Simulation summary

monoclinic W4Se5Te3 [No. 8] was studied in PBE+D3(BJ) (remark: doubtful), where its conduction-band effective mass equals 0.44 mₑ. Within PBE+D3(BJ), rhombohedral indium(III) chloride [No. 167] is found to have a conduction-band effective mass of 0.42 mₑ. Within DFT (LDA), rhombohedral GaInSc2O6 [No. 146] (+1.5% [1-100] uniaxial strain) is found to have a conduction-band effective mass of 0.43 mₑ. rhombohedral AlInO3 [No. 160] (-2% (11-20) biaxial strain) was studied in DFT (PBEsol), where its conduction-band effective mass equals 0.27 mₑ.